{"formula": "gas-phase reaction GaH2(SiH3) → GaH + SiH4", "xc": "transition-state theory on ωB97M-V//PBE0-D3(BJ)", "remark": "not checked against measurements", "log10(k∞/s⁻¹) at 300 °C": -1.5, "log10(k∞/s⁻¹) at 400 °C": 0.6}
{"formula": "the gas-phase reaction Lu(OMe)3 → LuH(OMe)2 + HCHO", "xc": "transition-state theory on PBE0-D3(BJ)", "remark": "not checked against measurements; the saddle lies below the separated products", "log10(k∞/s⁻¹) at 200 °C": -10.1, "log10(k∞/s⁻¹) at 300 °C": -5.0, "log10(k∞/s⁻¹) at 400 °C": -1.5}
{"formula": "the gas-phase reaction Y(OMe)3 → YH(OMe)2 + HCHO", "xc": "transition-state theory on r2SCAN-D4//PBE0-D3(BJ)", "remark": "not checked against measurements; the saddle lies below the separated products", "log10(k∞/s⁻¹) at 200 °C": -12.0, "log10(k∞/s⁻¹) at 300 °C": -6.6, "log10(k∞/s⁻¹) at 400 °C": -2.9}